Simulation summary

According to HSE06, the monoclinic Pb$_2$SO$_4$F$_2$(31-1) surface [C2/c, #15] (top layer PbO$_3$F, then S, from the bulk band edges) has an electron affinity of 1.86 eV. According to r2SCAN, the monoclinic IrSr$_3$LiO$_6$(001) surface [C2/c, #15] (top layer Sr, then O, from the bulk band edges) has an electron affinity of 2.21 eV. At the r2SCAN level, the monoclinic TeOF$_2$(100) surface [P2$_1$, #4] (top layer a half-occupied layer of F, then Te, from the bulk band edges) shows an electron affinity of 3.03 eV. According to r2SCAN, the orthorhombic GaAsO$_4$(110) surface [C222$_1$, #20] (top layer GaO, then O, from the bulk band edges) has an electron affinity of 4.96 eV.